Computed values

Task: estimate the RPBE//r2SCAN+rVV10 result for the reaction O-WCl4* + BEt3 → O-WEtCl3* + BEt2Cl (ligand swap with a co-reactant; following O-H* + WCl5 → O-WCl4* + HCl; the grafted W is bonded to one O and one OH of the surface) on α-cristobalite SiO2(101) with 4.9 single silanols per nm² (1.63 nm² cell) (remark: not checked against measurements; the reference surface relaxed to a lower form).
Answer: E_ads of the unreacted molecule (negative = bound) 0.37 eV, reaction energy from separated reactants to separated products -0.13 eV, reaction energy from separated reactants to separated products, best site found -0.05 eV, energy change from separated reactants to products still adsorbed on the surface 0.62 eV and desorption energy of the gaseous product -0.75 eV

Q: What does r2SCAN+rVV10 give for the reaction P(SiH3)3(g) → P(SiH3)2* + SiH3* (dissociative adsorption) at the two atoms of one dimer (bare Ge and bare Ge) on otherwise H-covered Ge(001)-2×1 (2.56 nm² cell) (remark: not checked against measurements)?
A: The E_ads of the unreacted molecule (negative = bound) is -1.35 eV and the energy of the product relative to the separated reactants is -2.08 eV.

Task: estimate the r2SCAN+rVV10 result for the reaction Sb(CH3)3(g) → Sb(CH3)2* + CH3* (dissociative adsorption) at the two atoms of one dimer (bare Si and bare Si) on otherwise H-covered Si(001)-2×1 (2.36 nm² cell) (remark: not checked against measurements).
Answer: binding energy of the reactant to the surface (negative if bound) -1.46 eV and energy of reaction from isolated reactants to product -3.05 eV